Calculated properties

DFT (r2SCAN) run on MoSi₂ (I4/mmm, tetragonal), Hᵢ, most stable site, H next to 2 Si and 2 Mo finished: shortest H-Si distance = 1.80 Å, shortest H-Mo distance = 1.84 Å, distance of H from the nearest ideal Si site = 1.65 Å
ωB97M-V/C-PCM//B3LYP-D4 run on cleavage of the Si–Si bond in the Si cluster model Si(SiH₃)₂(OH)-SiH₃ by aqueous OH⁻, no further explicit waters, etchant at 1 mol/L, associative path (remark: this method missed its lab check; the change with temperature is unreliable; with so few waters the barrier may be far off) finished: log10 of the Eyring rate per bond in s⁻¹ (80 °C, 1 mol/L of etchant) = 4.4
DD-PBE0 on r2SCAN geometries run on additional nickel atom in the amorphous Al₃O₃N matrix, charge -1, Fermi level at mid-gap, mean over cells' lowest sites (remark: not checked against measurements; a learned potential made the glass) finished: solution energy (against a free Ni atom) = 0.55 eV
CCSD(T)//ωB97X-D3(BJ) run on gas-phase dissociative ionization e⁻ + La(OH)(OEt)2 → La(OH)(OEt) + OEt⁺ (rearranged) + 2 e⁻ (remark: not checked against measurements) finished: thermochemical threshold energy at 0 K = 10.99 eV
PBEsol ΔSCF on HSE06+D3(BJ) geometries run on a-SiO₂ on monolayer MoS₂, Si atom (bonded to 3 O at 1.59 to 1.60 Å and 1 S at 2.33 Å; 2.6 Å from the defect's centre; 1.4 Å into the amorphous SiO2 from the interface) at an O vacancy (charge +2; 1.8 Å into the amorphous SiO2 from the interface) in a stack (remark: atoms' shifts narrowly missed their lab check; one small model of the interface; includes a wider rearrangement of the stack; the frozen core made Si's shifts 12% too large in test molecules) finished: core-level Si 2p binding-energy shift (relative to the mean line inside the amorphous SiO2 without the defect) = 0.52 eV, initial-state part of the Si 2p shift (relative to the mean line inside the amorphous SiO2 without the defect) = 1.73 eV, final-state (screening) part of the Si 2p shift (relative to the mean line inside the amorphous SiO2 without the defect) = -1.21 eV
PBEsol on rescaled r2SCAN geometries run on AlTiN₂ (I4₁/amd, tetragonal), Brᵢ, most stable site, Br taken from HBr with release of H2 (remark: not checked against measurements; the small cell strains the interstitial, raising its energy) finished: solution energy (without zero-point energy) = 9.86 eV, solution energy (with zero-point energy from r2SCAN) = 9.88 eV
r2SCAN+rVV10 run on initially clean GaAs(110) after adsorption of 13.3 F atoms per nm², 1.35 nm² cell (remark: a rebuilt layer, which a real surface needn't reach; from a provisional projection) finished: mean ICOHP of the intact back bonds to As before the modification (surface Ga bonded to 1 F of the added atoms) = -4.90 eV, mean ICOHP of the intact back bonds to As after the modification (surface Ga bonded to 1 F of the added atoms) = -5.11 eV
DFT (r2SCAN) run on rhombohedral AlLaO₃, (Hᵢ–Sr_{La}) defect complex, charge 0, atom: Al with 6 O at 1.81 to 2.06 Å, 2.0 Å from the defect finished: Bader charge of Al (ground state) = 2.51 e, change in the Bader charge of Al (from the perfect crystal) = -0.01 e
PBE0-D4//rev-vdW-DF2 run on gaseous Ho(O2CtBu)3 in the saturated vapor over solid Ho(O2CtBu)3, chain structure, space group P63/m, an ordered model of a disordered crystal (remark: the same calculation in rev-vdW-DF2 missed its lab check on differences between like compounds; melting and decomposition are ignored; this method overstates metal-organics' vapor pressures, on average over tenfold; the volume may be wrong, to judge by measurements; a very soft mode may overstate the entropy and pressure) finished: mole fraction (at the temperature where the vapor pressure is 1 Torr) = 0.92
r2SCAN+rVV10 run on amorphous InGaZnO₄ surface carrying 6.9 × 10¹⁴ OH/cm², band of the Ga-O stretch of OH bonded to Ga (one mode per cell) at the reacting site after the step O-H* + O-ZnEt* → (O)2Zn* + C2H6 (earlier: ZnEt2 binds at O-H and loses Et as C2H6), 1.2 nm² cell (remark: such values missed their lab check in r2SCAN+rVV10; one small patch, and a learned potential made the glass; the product may have lower forms) finished: harmonic wavenumber = 613 cm-1
r2SCAN ΔSCF run on alpha-GaN, (In_{Ga}–F_{N}) defect complex, charge +2, atom: In with 3 N at 2.06 to 2.07 Å and 1 F at 2.27 Å, part of the defect (remark: such values missed their lab check, which had only other elements) finished: core-level In 3d binding-energy shift (relative to In on Ga's site at charge 0) = 1.56 eV, initial-state part of the In 3d shift (relative to In on Ga's site at charge 0) = 1.50 eV, final-state (screening) part of the In 3d shift (relative to In on Ga's site at charge 0) = 0.06 eV
HSE06 (partly with r2SCAN force constants) + T-matrix and Boltzmann transport run on diamond cubic Si, K_{Si}, neutral, 1 unpaired electron, K relaxed off the site, 1e20 defects/cm³ (remark: the same calculation in r2SCAN missed its lab check; leaves out scattering by the defect's spin or reorientation; from a small supercell, whose images affect the defect strongly; rough, as an atom is too loosely held to be harmonic) finished: mean phonon-defect scattering rate from the mass change alone (1 THz) = 0.0041 ns⁻¹, mean phonon-defect scattering rate from the mass change alone (1.5 THz) = 0.023 ns⁻¹, mean phonon-defect scattering rate from the mass change alone (2 THz) = 0.082 ns⁻¹, mean phonon-defect scattering rate from the mass change alone (3 THz) = 0.80 ns⁻¹, mean phonon-defect scattering rate from the mass change alone (4 THz) = 5.7 ns⁻¹, mean phonon-defect scattering rate from the mass change alone (6 THz) = 6.2 ns⁻¹
DFT (r2SCAN) run on polar orthorhombic (Pca21) Hf0.5Zr0.5O2 with Ce on 12.5% of the cation sites, (001) film at -2% biaxial strain, one quasi-random Hf14Zr14Ce4O64 cell, lowest unconstrained path found for polarization reversal in 32 formula units (remark: not checked against measurements) finished: switching barrier = 35.5 meV per formula unit
DFT (r2SCAN) run on MoP (P6̄m2, hexagonal), Au dissolved, rich limits set by the pure elements or spontaneous vacancies, ignoring other compounds (remark: this method missed its lab check; this route is in doubt) finished: equilibrium activation energy of diffusion by Mo vacancies, from its most stable site (Mo-rich) = 7.24 eV, equilibrium activation energy of diffusion by Mo vacancies, from its most stable site (P-rich) = 4.37 eV
HSE06 on r2SCAN geometries run on a-In–Ga–Zn–O with cation ratio In:Ga:Zn = 1:3:2, O atom (bonded to 1 In and 2 Ga; 2.89 Å from the defect) at an O vacancy with one H 3.8 Å away (charge -1; as H on metal; the missing O was bonded to 3 Ga; the metals nearest to the vacant site are Ga at 1.4 Å, In at 2.1 Å, Zn at 2.4 Å, Ga at 3.3 Å and Ga at 3.4 Å) (remark: such values missed their lab check; a learned potential made the glass; metals trap two of the electrons, and in HSE06 such forms are almost never as stable as charge +1) finished: quadrupole coupling C_Q of ¹⁷O = -5.70 MHz
DFT-PBEsol run on Co_3 on a bare (110)-oriented rutile TiO₂ substrate, lowest form found, unreacted with the surface (remark: the same calculation in r2SCAN+rVV10 missed its lab check; an atom lies within the surface; the lowest form lies wholly beneath the top layer; depends on the slab's thickness) finished: binding energy per atom against isolated adatoms (positive if bound) = -0.19 eV, energy to detach one atom as an isolated adatom = -0.32 eV, energy per atom relative to the bulk metal = 1.94 eV, binding energy per atom against free atoms (positive if bound) = 3.88 eV
r2SCAN ΔSCF on r2SCAN+rVV10 geometries run on bare (0001) β-Si₃N₄, C atom (bonded to H and 2 O, and to N of the surface) of intact adsorbed HCOOH, coverage 0.67 per nm² (remark: its lab check passed, but had no case like this; the surface is metastable, as it has a lower form; at best metastable, as a reacted form is lower) finished: core-level C 1s binding energy (from the vacuum level of the adsorbate-free surface, calibrated to one measured line) = 294.60 eV
DFT (r2SCAN) run on Mn diffusion along the Σ27 (115)[1-10] symmetric tilt grain boundary in fcc Cu (remark: this method missed its lab check) finished: segregation energy from its most stable site in bulk Cu (negative if bound) = -0.29 eV
ωB97X-D3(BJ) run on pre-reaction complex of the gas-phase ligand exchange Sc(C₂H₅)₂Cl + Zn(C₂H₅)₂ → Sc(C₂H₅)₃ + Zn(C₂H₅)Cl, singlet finished: C-Zn Mayer bond order (additional bond between the two reactants) = 0.40, total Hirshfeld charge on the first reactant's atoms = -0.10 e
HSE06 at r2SCAN's lattice run on BN (F-43m), Be on B's site next to C on B's site, charge 0, Cs symmetry finished: mean distance from C to 4 N neighbours (for the defect's C) = 1.499 Å, mean distance from Be to 4 N neighbours (for the defect's Be) = 1.652 Å
r2SCAN+rVV10 run on polar Pca2₁ phase of Hf₀.₅Zr₀.₅O₂ with 3.12 cat.% Ca and 6.25 cat.% Ta, stress-free, one quasi-random Zr15Hf14Ta2CaO64 cell finished: effective coordination number of Ta = 6.7, mean bond length of Ta = 2.047 Å, effective coordination number of Hf = 6.7, mean bond length of Hf = 2.131 Å, effective coordination number of Zr = 6.7, mean bond length of Zr = 2.143 Å
PBEsol ΔSCF on r2SCAN+rVV10 geometries run on Ge(100)-(2×1), with one OH and one H on each dimer, and every OH on the same side of the row, Cl atom (bonded to Hf; one of 4 alike) of intact adsorbed HfCl4, coverage 0.78 per nm² (remark: its lab check passed, but had no case like this; at best metastable, as a reacted form is lower) finished: core-level Cl 2p3/2 binding energy (from the vacuum level of the adsorbate-free surface, calibrated to one measured line) = 203.05 eV
HSE06 on r2SCAN geometries run on a-In–Ga–Zn–O with cation ratio In:Ga:Zn = 10:1:1, In atom (bonded to 6 O; 3.72 Å from the defect) at an O vacancy holding two H (charge +2; as one H on metal and a hydroxyl; the missing O was bonded to 2 Ga and 1 Zn; nearest metals Ga at 1.8 Å, Zn at 1.9 Å, Ga at 2.8 Å, Ga at 3.2 Å and In at 3.5 Å) (remark: such values missed their lab check, which had only other elements; a learned potential made the glass) finished: quadrupole coupling C_Q of ¹¹⁵In = 193 MHz
HSE06 on r2SCAN geometries run on a-InGaO (In:Ga = 1:1), H on metal at an O vacancy holding one H (charge +1) (remark: such values missed their lab check, which had only other elements; a learned potential made the glass; some sites aren't minima in HSE06; some sites include a lasting rearrangement of the glass) finished: size of the quadrupole coupling C_Q of ²H (mean over 24 sites) = 0.067 MHz, size of the quadrupole coupling C_Q of ²H (lowest of 24 sites) = 0.040 MHz, size of the quadrupole coupling C_Q of ²H (highest of 24 sites) = 0.098 MHz, scatter (1σ) of the size of the quadrupole coupling C_Q of ²H (over 24 sites) = 0.016 MHz, size of the quadrupole coupling C_Q of ²H (mean over the 3 sites where it's bonded to 2 Ga) = 0.066 MHz, size of the quadrupole coupling C_Q of ²H (mean over the 5 sites where it's bonded to 2 In) = 0.057 MHz
RPBE//rev-vdW-DF2 run on reaction SiH2Cl2* → SiHCl2* + H* on Si-terminated MnP-type RhSi(011) (axes b < a < c) precovered with 4.4 CH2CHCH2 per nm², 1.58 nm² cell (remark: the layer rearranges into a higher form than its reference, and a lower one may exist; DFT didn't follow the whole path) finished: reverse activation barrier from the separately adsorbed products = 1.59 eV, energy of the transition state relative to the gas-phase reactant = 2.50 eV, energy of the transition state less that on the clean surface, both relative to the gas = 2.24 eV
r2SCAN+rVV10//rev-vdW-DF2 run on Ru(CH2CHCHCH2) adsorbed on Ru(10-15) precovered with 8.9 O per nm², 1.35 nm² cell (remark: the same calculation in rev-vdW-DF2 missed its lab check on clean surfaces; the layer rearranges into a higher form than its reference, and a lower one may exist; the search may have missed a lower arrangement of the layer) finished: formation energy (against Ru(s), CH4(g) and H2(g)) = 3.95 eV
rev-vdW-DF2 run on bare Ir(111), ordered monolayer of the alkyne C6H10 (R-C≡CH → RCC* + ½ H2, R = butyl), 5.24 molecules per nm², 1 per cell (remark: not checked against measurements) finished: work function of the uncoated surface = 5.79 eV
HSE06+rVV10 on r2SCAN+rVV10 geometries run on one In atom on free-standing pristine monolayer h-BN, at 2% biaxial tension (remark: the same calculation in r2SCAN+rVV10 missed its lab check) finished: binding energy (at its deepest site, against the free atom, positive if bound) = 0.31 eV, energy relative to the free atom (at the transition state for passing through) = 8.59 eV
r2SCAN+rVV10 run on vitreous Zn₂SiO₄, reaction Zn-O + H2 → Zn-H + H-O of one molecule with one Zn-O bond, at one 2.07 Å bond picked as typical, with the attacked Zn bonded to 5 O, and the leaving O to 1 Si and 3 Zn at angles of 96°, 117° and 121° to the bond (remark: a learned potential made the glass) finished: calculated gap of the cell at Γ (before the molecule comes) = 2.72 eV, calculated gap of the cell at Γ (with the molecule beside it, before it reacts) = 2.80 eV
TASK run on H_i close to the Ge(110)–GeO₂ boundary, 7.7 Å into the Ge from interface 1, bonded to 2 Ge at charge +1, bonded to 1 Ge at charge -1 (remark: one site in one model; its depth differs with its charge; the same calculation in HSE06 missed its lab check) finished: effective correlation energy U (charge 0) = -0.50 eV
PBEsol ΔSCF on r2SCAN+rVV10 geometries run on clean In₀.₅Ga₀.₅As(110), surface As atom (bonded to 2 Ga and In, and to C of the adsorbate; 0.4 Å below the adsorbate-free surface's top heavy atom) beside intact adsorbed hexafluoroacetylacetone (enol), coverage 0.69 per nm² (remark: its lab check passed, but had no case like this; the alloy is an ordered stand-in) finished: core-level As 3d5/2 binding-energy shift (relative to the substrate's own line) = 0.63 eV
rev-vdW-DF2 run on OH-terminated α-cristobalite SiO₂(101) with 4.9 single Si-OH groups per nm², band of the O-H stretch of weakly hydrogen-bonded OH bonded to Si (the highest in wavenumber of 3 such; one mode per cell) at the reacting site after the step O-H* + HfCp2Cl2 → O-Hf(C5H5)2Cl* + HCl, 1.6 nm² cell (remark: the product may have lower forms) finished: mean length of the stretching bonds = 0.973 Å